Simulation summary

Within PET-OMAD-S (machine-learned potential), orthorhombic NbHfTaC<sub>3</sub> (Imm2) is found to have a formation energy from the elements of -0.81 eV per atom. Within r2SCAN+rVV10, orthorhombic Na<sub>2</sub>NiPd<sub>2</sub>Se<sub>4</sub> (Fmmm) is found to have a formation energy from the elements of -0.62 eV per atom. Within HSE06, tetragonal Ta<sub>4</sub>W (I4/m) is found to have a formation energy from the elements of -0.06 eV per atom. tetragonal ScTiV<sub>2</sub>P<sub>2</sub> (I4mm) was studied in RPA@r2SCAN, where its formation energy from the elements equals -1.09 eV per atom. cubic Na<sub>2</sub>LiRhH<sub>6</sub> (Fm-3m) was studied in PBEsol, where its formation energy from the elements equals -0.40 eV per atom. Within PBEsol, tetragonal CuPt (P4/nmm) is found to have a formation energy from the elements of -0.09 eV per atom. orthorhombic Sn<sub>4</sub>SiGe<sub>5</sub> (Imm2) was studied in PBEsol, where its formation energy from the elements equals 0.07 eV per atom. Within r2SCAN, CsRbAuP (P21/m) is found to have a formation energy from the elements of -0.58 eV per atom. Within PET-OMAD-S (machine-learned potential), CuIn4AlSe8 (P-42m) is found to have a formation energy from the elements of -0.52 eV per atom. rhombohedral Lu<sub>3</sub>Sc<sub>3</sub>TaO<sub>12</sub> (R3) was studied in MACE-MPA-0 (machine-learned potential), where its formation energy from the elements equals -3.56 eV per atom. Within PET-OMAD-S (machine-learned potential), rhombohedral Na<sub>2</sub>CaSnCl<sub>6</sub> (R3) is found to have a formation energy from the elements of -1.77 eV per atom. Within PET-OMat-S (machine-learned potential), cubic Na<sub>2</sub>Rh (Fm-3m) is found to have a formation energy from the elements of 0.75 eV per atom. cubic IrPt (Pm-3m) was studied in RPA@PBEsol (remark: doubtful: it includes the strain energy of another functional's geometry), where its formation energy from the elements equals 0.40 eV per atom. monoclinic Ga<sub>8</sub>P<sub>3</sub>As<sub>4</sub>Sb (Pm) was studied in PBEsol, where its formation energy from the elements equals -0.30 eV per atom. MgNi2Si2 (I4/mmm) was studied in r2SCAN, where its formation energy from the elements equals -0.40 eV per atom. trigonal ZrSnS<sub>3</sub>Se (P3m1) was studied in HSE06 (remark: doubtful: it includes the strain energy of another functional's geometry), where its formation energy from the elements equals -1.07 eV per atom.